Calculated properties

Na2SrPuO4 (space group P2/m)
functional: HSE
theoretical lowest direct bandgap: 3.44 eV